Calculated properties

Q: What does r²SCAN give for cubic MnGa [P213] (at 5 GPa)?
A: The cell volume per atom is 13.8 A^3/atom.

Task: estimate the PBEsol result for In2AlGaP3As [Cm] (+0.5% biaxial strain in the (010) plane).
Answer: cell volume per atom 23.5 A^3/atom

Q: What does PBEsol give for rhombohedral HgHfCl6 [R-3] (+4.5% [0001] uniaxial strain)?
A: The cell volume per atom is 25.4 A^3/atom.

Q: What does r²SCAN give for tetragonal Sr2MgZnN [P4/mmm]?
A: The cell volume per atom is 24.0 A^3/atom.